compound  space group  case  theory  remark  theoretical band-gap energy [eV]
LiH2OCl  Cmcm, orthorhombic  +1.5% biaxial strain in the (100) plane, other dimensions held  PBE+D3  -  5.28
WAl2B2  Imm2, orthorhombic  -  GGA-PBE  doubtful: the gap is so narrow that the bands may be crossed or inverted  0.05